{"formula": "Cu2SnSeS2", "sg": "Cmc21", "case": "(100) surface, ending in CuS over SnSe", "xc": "r²SCAN", "surface energy [J/m²]": 0.31}
{"formula": "ZnIn4Ga", "sg": "I422", "case": "(101) surface, ending in half a plane of Ga over In", "xc": "r²SCAN", "surface energy [J/m²]": 0.43}
{"formula": "(0001) HfMnSb₂ surface", "sg": "P3̄m1", "case": "terminated by half a layer of Mn over Sb", "xc": "r²SCAN", "surface energy [J/m²]": 1.01}
{"formula": "(100) PdAuZn₂ surface", "sg": "P4/mmm", "case": "terminated by half a layer of Zn over PdAu", "xc": "r²SCAN", "surface energy [J/m²]": 1.31}
{"formula": "CsSbSe2", "sg": "P21/c", "case": "(110) surface, ending in CsSe over SbSe", "xc": "r2SCAN+rVV10", "surface energy [J/m²]": 0.24}
{"formula": "Rb2S5", "sg": "P212121", "case": "(010) surface, ending in half a plane of Rb2S2 over S, S, S, RbS, RbS, S, S, S and Rb2S2", "xc": "r2SCAN+rVV10", "surface energy [J/m²]": 0.29}
{"formula": "(100) SrIr₂GaSi surface", "sg": "P4/nmm", "case": "terminated by SrIr₂GaSi over SrIr₂GaSi", "xc": "r²SCAN", "surface energy [J/m²]": 1.37}
{"formula": "(112̄2) HoHSe surface", "sg": "P6̄m2", "case": "terminated by half a layer of HoHSe over HoHSe", "xc": "r²SCAN", "surface energy [J/m²]": 1.05}
{"formula": "(101̄1) D019 MoCo₃ surface", "sg": "P6₃/mmc", "case": "terminated by 2 Co over MoCo", "xc": "r²SCAN", "surface energy [J/m²]": 2.95}
{"formula": "BaAuSeF", "sg": "Cmme", "case": "(111) surface, ending in half a plane of Au over Se", "xc": "r²SCAN", "surface energy [J/m²]": 0.46}
{"formula": "(110) Sr₂CuF₆ surface", "sg": "Cmce", "case": "terminated by half a layer of F over Sr", "xc": "r²SCAN", "surface energy [J/m²]": 0.66}
{"formula": "YZr4N4", "sg": "I4/m", "case": "(110) surface, ending in half a plane of Y over ZrN", "xc": "r²SCAN", "surface energy [J/m²]": 1.91}
{"formula": "(100) Ba₃Sb₄ surface", "sg": "Fdd2", "case": "terminated by 2 Sb over 3 Ba", "xc": "r2SCAN+rVV10", "surface energy [J/m²]": 0.52}
{"formula": "Li₂AlO(BO₃)", "sg": "P2₁/c", "case": "(100) surface plane, terminated by O over Li", "xc": "r²SCAN", "surface energy [J/m²]": 0.89}
{"formula": "(101̄) alpha-strontium metasilicate surface", "sg": "C2/c", "case": "terminated by O over Sr", "xc": "r²SCAN", "surface energy [J/m²]": 0.73}
{"formula": "barium hexafluoroplatinate(IV)", "sg": "R3̄m", "case": "(011̄2) surface plane, terminated by F over 2 F", "xc": "r²SCAN", "surface energy [J/m²]": 0.52}
{"formula": "(010) Sr₃Ge₂B₆O₁₆ surface", "sg": "P1̄", "case": "terminated by Sr over O", "xc": "r²SCAN", "surface energy [J/m²]": 0.82}
{"formula": "(001) PbTe₃ surface", "sg": "P4/nmm", "case": "terminated by 2 Te over Pb", "xc": "r2SCAN+rVV10", "surface energy [J/m²]": 0.27}
{"formula": "(101) strontium gallium tantalate surface", "sg": "I4/m", "case": "terminated by half a layer of Ga over O", "xc": "r²SCAN", "surface energy [J/m²]": 1.57}
{"formula": "InWO4", "sg": "Cmmm", "case": "(111) surface, ending in O over O and InW", "xc": "r2SCAN+U", "surface energy [J/m²]": 1.27}
{"formula": "(010) CaNb₃O₈ surface", "sg": "Cm", "case": "terminated by CaNb₃O₈ over CaNb₃O₈", "xc": "r²SCAN", "surface energy [J/m²]": 0.75}
{"formula": "(110) Al₂IrO₆ surface", "sg": "P4₂/mnm", "case": "terminated by O (out of 3 O) over 2 O (out of 3 O) and Al₄Ir₂O₆", "xc": "r²SCAN", "surface energy [J/m²]": 1.00}
{"formula": "(001) chalcopyrite ZnGeSb₂ surface", "case": "terminated by half a layer of Sb over ZnGe", "xc": "r2SCAN+rVV10", "surface energy [J/m²]": 0.77}
{"formula": "Y6RuRh5", "sg": "Cmmm", "case": "(100) surface, ending in Y6RuRh5 over Y6RuRh5", "xc": "r²SCAN", "surface energy [J/m²]": 1.52}